Calculated properties

Q: What does DD-r2SCAN give for Au incorporated on the Si sublattice in zinc-blende Si0.5Ge0.5 (F-43m) (ordered-alloy cell, N↑ − N↓ equivalent to 1 μB with defect charge 0 and 0 μB with defect charge -1) (remark: the spin is unsure)?
A: The transition level above valence band (0/-1) is 0.47 eV and the transition level below conduction band (0/-1) is 0.62 eV.

Task: estimate the r2SCAN on HSE06 geometries result for a defect pair of C incorporated on the B sublattice and N on the B site in hexagonal boron nitride (at the measured lattice, charge 0, spin 1/2, about C1 symmetry, nucleus: N with 2 N at 1.40 to 1.41 Å, part of the defect and with the most spin).
Answer: quadrupole coupling eQVzz/h of ¹⁴N 4.47 MHz and net spin on the atom (in its Voronoi cell) 0.649 electrons

Q: What does r²SCAN give for vacancy-mediated diffusion of substitutional Cu paired with a vacancy on the Ru sublattice along the Σ3 (111)[1-10] symmetric tilt boundary of CsCl-type RuAl (remark: not checked against measurements)?
A: The segregation energy from the same defect in bulk RuAl (negative if bound) is -0.85 eV.

Q: What does ωB97M-V//ωB97X-D3(BJ) give for the gas-phase ligand exchange TiHBr3 + AlH3 → TiH2Br2 + AlH2Br (remark: not checked against measurements)?
A: The reaction enthalpy at 298 K is 26.7 kJ/mol, the Gibbs energy of reaction at 100 °C and 1 bar is 17.7 kJ/mol, the Gibbs energy of reaction at 200 °C and 1 bar is 14.7 kJ/mol, the Gibbs energy of reaction at 300 °C and 1 bar is 11.5 kJ/mol and the Gibbs energy of reaction at 400 °C and 1 bar is 8.2 kJ/mol.

Task: estimate the HSE06 (partly with r2SCAN force constants) + T-matrix and Boltzmann transport result for an interstitial P atom in germanium (defects of charge -1, ignoring scattering from mobile carriers) (remark: the same calculation in r2SCAN missed its lab check on dopants that give free carriers; rough, as its electronic state depends on the k-points; rough, as an atom is too loosely held to be harmonic).
Answer: threshold defect concentration (lowering the lattice thermal conductivity at 300 K by 10%) 8.1e+18 cm⁻³ and threshold defect concentration (lowering the lattice thermal conductivity at 300 K by 50%) 1.7e+20 cm⁻³

Q: What does PBEsol on HSE06 geometries give for a defect pair of Fe incorporated on the Ga sublattice and Si incorporated on the Ga sublattice in gallium nitride (charge +1, spin 5/2, about C1 symmetry, nucleus: N with 3 Ga at 1.94 to 1.96 Å and 1 Fe at 1.96 Å, 1.96 Å from the atom with the most spin)?
A: The isotropic ¹⁴N hyperfine coupling a is 4.58 MHz, the axial ¹⁴N hyperfine coupling b (A∥ = a + 2b) is 0.95 MHz, the quadrupole coupling eQVzz/h of ¹⁴N is -0.73 MHz and the net spin on the atom (in its Voronoi cell) is 0.213 electrons.

Task: estimate the RPBE//rev-vdW-DF2 result for the reaction CH3CH2OH* → CH2CH2OH* + H* on Mo(110) precovered with 1.7 C6H6 per nm² (1.75 nm² cell) (remark: the reactant is unbound in this method, so this means little).
Answer: activation barrier from the adsorbed reactant 0.83 eV

Q: What does r2SCAN+rVV10 give for Zn-substituted rocksalt CaO (4 Zn_Ca per 16-f.u. cell) (single SQS, zero stress, space group P1, pseudocubic axes with a ≤ b ≤ c) (remark: not checked against measurements; functionals give different space groups; includes local shifts around the defects)?
A: The mean polar displacement of Ca along a is 0.002 Å, the mean polar displacement of Ca along b is 0.006 Å, the mean polar displacement of Ca along c is 0.026 Å and the ionic polarization from formal charges is 6.7 μC/cm².

Q: What does PBEsol (partly with r2SCAN force constants) + T-matrix and Boltzmann transport give for Co incorporated on the C sublattice in zinc-blende silicon carbide (q = +2, S = 1/2, Co displaced into an interstitial-vacancy-like configuration, without electron-phonon scattering) (remark: the same calculation in r2SCAN missed its lab check on dopants that give free carriers; the defect's scattering is probably a little low; leaves out scattering by the defect's spin or reorientation; may not be converged in the phonon mesh; from a small supercell, whose images affect the defect strongly; the force constants are rough; sensitive to a small gap between the defect's levels)?
A: The threshold defect concentration (lowering the lattice thermal conductivity at 300 K by 10%) is 1.6e+18 cm⁻³ and the threshold defect concentration (lowering the lattice thermal conductivity at 300 K by 50%) is 2.8e+19 cm⁻³.

Q: What does r2SCAN ΔSCF on r2SCAN+rVV10 geometries give for an N atom (in C4H13HfN2O; bonded to 2 C and Hf) of the adsorbed product of the step O-Hf(NMe2)3* + H2O → O-Hf(NMe2)2(OH)* + HNMe2 (earlier: Hf(NMe2)4 binds at O-H and loses NMe2 as HNMe2) on amorphous InGaZnO4 bearing 6.9 OH groups per square nanometer (surface coverage 0.86 nm⁻²) (remark: its lab check passed, but had no case like this; one small patch, and a learned potential made the glass; the surface is metastable, as it has a lower form; the product may have lower forms)?
A: The core-level N 1s binding energy (from the vacuum level of the adsorbate-free surface, calibrated to one measured line) is 402.54 eV.

Task: estimate the r2SCAN+rVV10 result for a top Cu atom (originally bonded to 3 Cl) carrying 2 PMe3 on CuCl(110) facet (cell area 1.60 nm²) (remark: a state may be metastable; the whole slab distorted, so it may not be the real surface).
Answer: Bader charge of the Cu atom 0.40 e, total Bader charge of the ligands 0.40 e, outward displacement of the Cu atom 2.32 Å, length of the Cu atom's shortest bond to the surface 2.49 Å and number of the Cu atom's remaining bonds to the surface 2

Q: What does PBEsol ΔSCF on r2SCAN geometries give for a defect pair of Ti incorporated on the Zr sublattice and the O self-interstitial in monoclinic zirconia (charge -2, atom: Ti with 7 O at 1.86 to 2.62 Å, part of the defect) (remark: such values missed their lab check, which had only other elements)?
A: The core-level Ti 2p binding-energy shift (relative to Ti on Zr's site at charge 0) is -0.53 eV.

Task: estimate the TASK result for V_O defect in the interface region of SiO2 on Si(001) (1.1 Å into the a-SiO2 from interface 1) (remark: one site in one model; a metastable level in HSE06; the same calculation in HSE06 missed its lab check).
Answer: transition level above valence band of Si (+2/+1) 0.09 eV

Task: estimate the rev-vdW-DF2 result for an ordered monolayer of the silanetriol C6H7F9O3Si (O-H* + R-Si(OH)3 → O-Si(OH)2R* + H2O, R = 1H,1H,2H,2H-perfluorohexyl) on OH-terminated α-Al2O3(0001) with a bridging OH density of 15.3 nm⁻² (remark: not checked against measurements; the silanes aren't cross-linked; a small difference, which magnifies errors).
Answer: reaction energy per added molecule (on going from 2.56 to 3.41 per nm², negative if favourable) -1.0 eV

Q: What does RPBE at r2SCAN's lattice give for S on O's site next to interstitial O in β-Ga2O3 (C2/m) (charge 0, at a 3-fold site of O, Cs symmetry, local vibrational mode: the only one, shared by the defect's O and S) (remark: its lab check passed, but had no case like this)?
A: The harmonic wavenumber is 1013 cm-1.

Q: What does LAK on r2SCAN geometries give for a Ga atom (bonded to 4 O at 1.82 to 1.92 Å) in indium gallium oxide (amorphous, 1 In per 2 Ga) (no defects, quench #8) (remark: such values missed their lab check; a learned potential made the glass)?
A: The quadrupole coupling C_Q of ⁷¹Ga is -14.9 MHz.